At the DFT (r2SCAN) level, Zr3Co3GaSi2(20-21) (space group P-62m, No. 189) shows a surface energy of 2.1 J/m2.